DFT results

1. germanium-doped phosphorene, germanium on the phosphorus site, free-standing monolayer: HSE (remark: such sites, shapes and spins missed their lab check) net spin moment (charge -1) 0.0 μB, distance from the Ge atom to its nearest neighbour, P (charge -1) 2.39 Å, Bader charge of the Ge atom (charge -1) 0.53 e
2. O-deficient orthorhombic Pca2_1 Hf0.75Zr0.25O2 with uncompensated vacancies on 3.12% of the O sites, zero stress, single Hf24Zr8O62 SQS cell, homogeneous polarization switching with polar and spacer layers interchanged: GGA-PBEsol (remark: not checked against measurements; an electronic state is unsure) energy of the reversed state relative to the start, with the dopants left in place 15.7 meV per formula unit
3. V_O near the a-Al2O3/a-InGa3Zn2O8 interface, interface 1, depth 3.2 Å into a-Al2O3, first shell of 4 Al, Fermi energy at the a-InGa3Zn2O8 VBM, molecular O2 as reference: HISS (remark: one site in one model; not checked against measurements) formation energy (charge +1) 2.59 eV, formation energy (charge 0) 7.13 eV
4. LaNiP (P63/mmc), r2SCAN structure: LAK mean Fermi velocity 3.21 ×10⁵ m/s
5. removal of one hydrogen atom from an isolated HfH2Cl molecule to leave HfHCl: r2SCAN-D4//ωB97X-D3(BJ) (remark: not checked against measurements) bond dissociation energy at 0 K 3.21 eV
6. reaction Al(CH3CH(CH2)CH3)2* + Ti(N(CH3)2)2Cl2* → Al(CH3CH(CH2)CH3)2Cl* + Ti(N(CH3)2)2Cl* on Al-terminated γ-TiAl(110): rev-vdW-DF2 (remark: this method puts whole depositions too far uphill) reaction energy (each species adsorbed separately) 0.10 eV
7. neutral hydrolysis of the B-F bond of [B(OH)3-F]⁻ in water, 3 further explicit waters, in pure water, dissociative path: LC-ωPBE-D3(BJ)/SMD//B3LYP-D4 (remark: this method missed its lab check) Gibbs energy barrier at 25 °C (largest rise from the reactants or any minimum reached first) 45.9 kJ/mol, log10 of the Eyring rate per bond in s⁻¹ (25 °C, in pure water) 4.7
8. Sc2Ru12P7 (P-6), r2SCAN structure: r2SCAN + Boltzmann transport with a constant mean free path (remark: this method missed its lab check; so anisotropic that a polycrystal's value can lie far from the mean) ordinary weak-field Hall coefficient at 295 K (negative if electron-like) (field along a) 4.97 ×10⁻¹⁰ m³/C, ordinary weak-field Hall coefficient at 295 K (negative if electron-like) (field along c) 5.98 ×10⁻¹⁰ m³/C, ordinary weak-field Hall coefficient at 295 K (negative if electron-like) (averaged over directions) 5.31 ×10⁻¹⁰ m³/C
9. low-density non-crystalline InGaZnO4 (mass density 4.75 g/cm³), O atom (bonded to 3 Ga at 1.89 to 1.92 Å), quenched structure 8, no defects: LAK on r2SCAN geometries (remark: such values missed their lab check; a learned potential made the glass) quadrupole coupling C_Q of ¹⁷O 6.01 MHz
10. hexagonal Zr (P63/mmc), Co dissolved: RPBE on r2SCAN geometries (remark: the same calculation in r2SCAN missed its lab check; this route is in doubt) equilibrium activation energy of diffusion as an interstitial, from its most stable site 0.35 eV
11. Al on B's site in free-standing monolayer h-BN: r2SCAN+rVV10 with spin–orbit coupling (remark: such values missed their lab check) transition level above valence band (0/-1) 4.06 eV, transition level relative to the vacuum level (0/-1) -1.98 eV
12. amorphous In-Ga-Zn oxide (In:Ga:Zn = 2:1:2), O atom (bonded to 1 In and 2 Zn; 3.73 Å from the defect) at an O vacancy holding one H (charge -1; as H on metal; the missing O was bonded to 1 In, 1 Ga and 1 Zn; nearest metals Ga at 1.8 Å, Zn at 2.0 Å, In at 2.5 Å, Zn at 3.0 Å and Zn at 3.3 Å): r²SCAN (remark: not checked against measurements; a learned potential made the glass; it may ionize in a larger cell; metals trap two of the electrons, and in HSE06 such forms are almost never as stable as charge +1; includes a lasting rearrangement of the glass; without the cell's charged background, about 0.2 eV higher per unit of positive charge; with the core hole its sign may differ) initial-state O 1s binding-energy shift (relative to its element's mean in the defect-free film) -0.39 eV, initial-state O 1s binding-energy shift (relative to the same atom without the defect) 0.05 eV
13. freestanding ZrO2 membrane with (110) faces and 4 cation layers, derived from the tetragonal P42/nmc polymorph, pristine surface, fixed symmetry, indexed using lattice parameters 3.6, 3.6 and 5.2 Å: r2SCAN+rVV10 (remark: not checked against measurements; keeps its phase only while its symmetry is held) surface energy (mean of both faces) 2.35 J/m², energy relative to the bulk monoclinic (P21/c) phase 1033.0 meV per cation, energy above the lowest structure found for this film 299 meV per cation, magnitude of the difference between its faces' vacuum levels 0.00 eV
14. YAG (Y3Al5O12) (Ia-3d), Zn_Y: DD-RSH-CAM distance from the Zn atom to its nearest neighbour, O (charge 0) 2.04 Å, displacement of the Zn atom from the lattice site (charge 0) 0.60 Å, distance from the Zn atom to its nearest neighbour, O (charge -1) 2.20 Å, displacement of the Zn atom from the lattice site (charge -1) 0.02 Å
15. gaseous SnCl3(NiPr2), name: trichloro(diisopropylamido)tin: binary-encounter-Bethe (BEB) theory on Hartree-Fock orbitals with an ωB97M-V threshold (remark: not checked against measurements) total electron-impact ionization cross section at 10 eV 0.235 Å², total electron-impact ionization cross section at 12 eV 0.547 Å², total electron-impact ionization cross section at 15 eV 2.69 Å², total electron-impact ionization cross section at 20 eV 9.32 Å², total electron-impact ionization cross section at 30 eV 19.1 Å², total electron-impact ionization cross section at 50 eV 27.4 Å²
16. the aqueous equilibrium [RuF(OH)3(H2O)2] ⇌ [RuF(OH)4(H2O)]⁻ + H⁺: PBE0-D3(BJ)/SMD//B3LYP-D4 with no outer waters and a literature proton hydration energy (remark: the same calculation in ωB97M-V/SMD missed its lab check; the method's mean absolute error on like measurements is 4.1 log units) pKa at 25 °C 8.1
17. C (Fd-3m), Ti on C's site, in its lowest form at each charge: DD-r2SCAN lowest principal value of the elastic dipole (positive if it expands the crystal) (charge +1, Fermi level at the valence band top) 15.0 eV, middle principal value of the elastic dipole (positive if it expands the crystal) (charge +1, Fermi level at the valence band top) 38.6 eV, highest principal value of the elastic dipole (positive if it expands the crystal) (charge +1, Fermi level at the valence band top) 45.7 eV
18. wurtzite Al0.67Sc0.33N with Mg on 8.33% of the cation sites and O on 8.33% of the anion sites, stress-free, one quasi-random Al28Sc16Mg4N44O4 cell, lowest unconstrained path found for polarization reversal in 48 formula units: HSE06 on r2SCAN+rVV10 geometries theoretical band gap (at the transition state) 3.30 eV
19. atomic Cl adsorbed on fluorinated α-Al2O3(1-102), with 8.2 terminal F and 8.2 bridging F per nm², θ = 0.82 nm⁻²: r2SCAN+rVV10 (remark: the surface is metastable, as it has a lower form; a bond of the surface opens) shortest bond from adsorbate Cl to surface Al 2.31 Å
20. amorphous In-Zn oxide (In:Zn = 1:3), O atom (bonded to 4 Zn; 2.57 Å from the defect) at interstitial H (charge -1; as a hydroxyl; nearest metals Zn at 2.3 Å, Zn at 2.5 Å, Zn at 2.6 Å, In at 2.7 Å and Zn at 3.0 Å): r²SCAN (remark: not checked against measurements; a learned potential made the glass; it may ionize in a larger cell; metals trap two of the electrons, and in HSE06 such forms are almost never as stable as charge +1; without the cell's charged background, about 0.2 eV higher per unit of positive charge; with the core hole its sign may differ) initial-state O 1s binding-energy shift (relative to its element's mean in the defect-free film) -0.13 eV, initial-state O 1s binding-energy shift (relative to the same atom without the defect) 0.02 eV
21. boron-doped diamond (Fd-3m, 1.56% of C sites substituted, 2.8×10²¹ cm⁻³), neutral dopants on a regular lattice, r2SCAN cell of the dopant-free crystal, SOC off: LAK on r2SCAN geometries (remark: not checked against measurements) shift of the valence band edge on doping (aligned at the host's cores) 0.259 eV, spectral weight kept by the valence band edge 95 %, share of the valence band edge on B 4.2 %, shift of the conduction band edge on doping (aligned at the host's cores) 0.127 eV, spectral weight kept by the conduction band edge 98 %, share of the conduction band edge on B 0.8 %
22. inward transport of atomic hydrogen at the IrSi (011) facet terminated by silicon, axes b < a < c, the most weakly bound atom of an adsorbed layer of 10.2 H atoms/nm² (8 per cell), with the others left on the surface, from its most stable site on the surface to that up to 2.15 Å deep, no tunneling: r2SCAN+rVV10 + harmonic transition-state theory on rescaled rev-vdW-DF2 geometries and vibrations (remark: not checked against measurements) log10 of the rate constant in s⁻¹ (200 °C) -3.5, log10 of the rate constant in s⁻¹ (300 °C) -0.6, log10 of the rate constant in s⁻¹ (400 °C) 1.4
23. 4H-SiC, Fe_C, at the 2a Wyckoff position, CN = 4 (Si), d_avg = 1.89 Å, Δμi = 0 for all exchanged species, referenced to the pure elements: rev-vdW-DF2 with HSE06 band edges (remark: not checked against measurements) formation energy with Fermi level in mid gap 4.84 eV, most stable charge with Fermi level in mid gap 0.00 e
24. D022 Al3Ta, D0_22 structure: RPBE (remark: not checked against measurements) squared Drude plasma energy (along a) 3.65 eV², squared Drude plasma energy (along c) 4.25 eV²
25. an isolated pair of neutral Ar and Cr atoms, lowest electronic state found, relative to the separate atoms: scalar-relativistic PBE0 (remark: not checked against measurements) interaction energy (0.2 Å apart) 8293.0 eV, interaction energy (0.25 Å apart) 5254.8 eV, interaction energy (0.3 Å apart) 3446.7 eV, interaction energy (0.35 Å apart) 2349.8 eV, interaction energy (0.4 Å apart) 1646.1 eV, interaction energy (0.45 Å apart) 1184.0 eV
26. O3 on F-terminated monoclinic HfO2(-111), 18.3 F per nm², molecular adsorption, coverage 0.76 nm⁻²: r2SCAN+rVV10 (remark: the surface is metastable, as it has a lower form) shortest bond from adsorbate O to surface Hf 2.60 Å, largest change in O-O bond length on adsorption 0.018 Å
27. the gas-phase dissociative electron attachment e⁻ + H2SO4 → SO2(OH) + OH⁻, parent molecule: sulfuric acid: r2SCAN-D4//ωB97X-D3(BJ) (remark: not checked against measurements) thermochemical threshold energy at 0 K 2.00 eV
28. an isolated pair of neutral He atoms, lowest electronic state found, classical scattering by the repulsive part of the potential, by centre-of-mass energy: scalar-relativistic LDA (remark: the same calculation in r2SCAN missed its lab check on noble gases' repulsion below 80 eV) momentum-transfer cross section (at 100 eV) 0.302 Å², momentum-transfer cross section (at 300 eV) 0.0825 Å²
29. dissociation of adsorbed CNH into adsorbed CN and adsorbed H on the Ru/Si-terminated (110) surface of CsCl-type RuSi: rev-vdW-DF2 (remark: not checked against measurements) reaction energy (each species adsorbed separately) 0.45 eV
30. the reactant complex of the gas-phase protolysis RuOF4 + N2H4 → RuO(NH2NH)F3 + HF, singlet: r2SCAN-D4//ωB97X-D3(BJ) (remark: not checked against measurements; spin-contaminated) enthalpy at 298 K relative to the separated reactants -116.3 kJ/mol
31. P42/nmc-phase HfO2 whose cation sites are 6.25% Sc and whose O sites are 1.56% vacant, the vacancies compensating the dopant, epitaxially strained to the (001) plane of the polar phase at -2% biaxial strain, in its own lowest-energy orientation, single Hf30Sc2O63 SQS: GGA-PBEsol (remark: the same calculation in r2SCAN+rVV10 missed its lab check) mean static permittivity (at fixed strain) 46.1, static permittivity normal to the film (at fixed strain, with its fourfold axis in the film's plane) 67.1, lowest principal static permittivity (at fixed strain) 19.2, middle principal static permittivity (at fixed strain) 50.1, highest principal static permittivity (at fixed strain) 69.0
32. Si dangling bond (backed by two Si and one O) with added NH2 near the interface of HfO2/SiO2 on Si(001), in the silicon, 0.6 Å away from interface 1 with SiO2, top (001) face: r²SCAN (remark: one site in one model; shallow levels aren't counted; a lower structure may be missing) stable charge across the gap of Si 0.00 e